Computed values

According to PET-MAD-S 1.6 (machine-learned potential), In2Ga4AlSb7 (R3m) (under biaxial strain of +4.5% in the (11-20) plane) has an energy relative to the unstrained cell of 35.06 meV/atom and a mean in-plane stress, positive in tension of 3.862 GPa.
At the r2SCAN+SOC level, orthorhombic perovskite MgTiO3 (Pnma) shows a calculated smallest direct gap of 2.866 eV. In the lab, MgTiO3 (R-3) shows a band gap of 3.7 eV (298 K).
According to GFN1-xTB (tight binding), InAl5As3P3 (P3m1) (-2.25% uniaxial strain along [11-20], other dimensions held) has an energy relative to the unstrained cell of 3.522 meV/atom and a uniaxial stress, positive in tension of -2.221 GPa.
At the DFT-LDA level, Sc4CoCu3 (P4/mmm) shows a bulk modulus of 115 GPa.
At the TM level, MnFe3PtCo (Pmm2) (remark: doubtful) shows a density of states within about 0.2 eV of the Fermi level of 0.832 states/eV per atom, a spin polarisation near the Fermi level of -11.75 % and a largest spin moment on one atom of 2.609 μB.
At the PET-OMat-S (machine-learned potential) level, Cr4Mo3 (C2/m) (under biaxial strain of +0.75% in the (001) plane) shows an energy relative to the unstrained cell of 1.879 meV/atom and a mean in-plane stress, positive in tension of 2.963 GPa.
At the DD-RSH-CAM level, C6H2F4 (P21/c) shows a calculated smallest direct gap of 7.706 eV.
According to DFT (PBEsol), CaTiF5 (Immm) (remark: not the ground state; doubtful: it relaxed to a cell whose proportions differ from the given one's by over 8%) has a formation energy of -3.56 eV/atom.
According to PET-OMat-S (machine-learned potential), Pb4Mg2Se5Te (P-3m1) (on the lattice of Pb4Cd2Se5Te) has a shear modulus (Hill average) of 21.96 GPa, a Young's modulus (Hill average) of 56.07 GPa, an elastic constant C11 of 64.97 GPa, an elastic constant C12 of 27.02 GPa, an elastic constant C13 of 30.93 GPa and an elastic constant C33 of 69.29 GPa.
At the DFT (PBEsol) level, InAl3As2P2 (P3m1) (-0.5% [11-20] uniaxial strain) (remark: doubtful) shows an electron effective mass of 0.36 m_e.
At the rev-vdW-DF2 level, Hf2SnSSe5 (Cm) shows a calculated band gap of 0.00 eV.
According to EAM (force field), W4Mo3 (R-3m) (under biaxial strain of +1.2% in the (0001) plane) has an energy relative to the unstrained cell of 7.166 meV/atom and a mean in-plane stress, positive in tension of 5.979 GPa.
At the DFT (PBEsol) level, CaTeF6 (C2/m) shows a mean distance from the Ca site to its 6 nearest neighbours of 2.244 Å.
At the vdW-DF-cx level, CdCrSi4O10 (P4/ncc) (on the lattice of MgCrSi4O10) shows a largest spin moment on one atom of 3.596 μB.
At the DFT (PBEsol) level, MgNi2O5 (Cmcm) (↑↓↑↓ spin stacking of (110) planes) shows a density of states within about 0.4 eV of the Fermi level of 0.547 states/eV per atom, a largest spin moment on one atom of 0.635 μB and an energy relative to the ferromagnetic start of -11.51 meV per Ni atom.
According to DFT (PBEsol), Sr2LuFeO6 (Fm-3m) (under biaxial strain of +1% in the (001) plane) (remark: not the ground state) has a largest spin moment on one atom of 2.344 μB, an energy relative to the unstrained cell of 2.272 meV/atom and a mean in-plane stress, positive in tension of 3.194 GPa.
According to HSE06 hybrid DFT, NaAlSe2 (I-42d) (remark: doubtful: it includes the strain energy of another functional's geometry) has a formation energy of -1.19 eV/atom.
According to r2SCAN meta-GGA, Hf3ZrC2 (Pm) (+2% [010] uniaxial strain) has an energy relative to the unstrained cell of 4.495 meV/atom and a uniaxial stress, positive in tension of 4.222 GPa.
According to PBEsol+DMFT, gamma-Ni (-0.75% [111] uniaxial strain) has a largest lasting moment of a d shell in the paramagnet of 0.313 μB, a largest instantaneous moment of a d shell of 1.038 μB and a mass enhancement of the quasiparticles of 2.231.
According to PET-OMat-S (machine-learned potential), Nb3RhCo4Ir4 (P2/m) has a formation energy of -0.39 eV/atom.
According to r2SCAN meta-GGA, Ti4NiRh (P4/mmm) has a density of states within about 0.2 eV of the Fermi level of 0.649 states/eV per atom.
According to MACE-MPA-0 (machine-learned potential), K2InBiCl6 (R3) has a formation energy of -1.51 eV/atom.
According to r2SCAN meta-GGA, Al4ZrHfO10 (Amm2) has an electron effective mass of 1.61 m_e.
At the G0W0+BSE level, HfGeN2O (Cc) (-0.5% biaxial strain in the (001) plane) shows a refractive index at 589 nm with excitons of 2.164.
According to HSE06 hybrid DFT, V2NbCu3 (P4/mmm) (keeping the V2NbIr3 lattice) has a density of states within about 0.2 eV of the Fermi level of 0.792 states/eV per atom, a shear modulus (Hill average) of 39.95 GPa, a Young's modulus (Hill average) of 108.7 GPa, an elastic constant C11 of 172.7 GPa, an elastic constant C12 of 84.82 GPa and an elastic constant C13 of 125.8 GPa.
According to HSE06 hybrid DFT, Pb3O4 (Pbam) (under biaxial strain of -1% in the (001) plane) has a calculated smallest direct gap of 2.660 eV, a hole mass (harmonic mean over directions) of 0.608 m_e, an energy relative to the unstrained cell of 0.798 meV/atom and a mean in-plane stress, positive in tension of -0.749 GPa.
At the v2-sregTM level, HfTiTl4Al6 (I-42m) shows a density of states within about 0.4 eV of the Fermi level of 0.459 states/eV per atom.
At the MACE-MPA-0 (machine-learned potential) level, GeSiC (I-4m2) (-1.5% biaxial strain in the (001) plane) (remark: doubtful: it relaxed to a cell whose proportions differ from the given one's by over 8%) shows a volume of 13.8 Å³/atom.
According to r2SCAN+SOC, Lu4InGaN2 (P-6m2) (keeping the Y4InGaN2 lattice) has a calculated band gap of 0.00 eV.
According to DFT (PBEsol), Nb2C (P-3m1) (remark: doubtful) has a mean Fermi velocity of 2.751 10⁵ m/s.
According to HSE06 hybrid DFT, keatite (SiO2) (P43212) (+2.4% shear strain between [001] and [110]) has a calculated band gap of 7.49 eV. When unstrained SiO2 (amorphous, fused silica) is measured, the band gap is 9.0 eV (298 K).
At the MACE-MPA-0 (machine-learned potential) level, Nb2Cr3Ru (R-3m) shows an elastic constant C44 of 69.21 GPa, a Poisson's ratio (Hill average) of 0.351, a longitudinal speed of sound in a polycrystal of 5.838 km/s, a transverse speed of sound in a polycrystal of 2.795 km/s and an elastic Debye temperature of 384.8 K.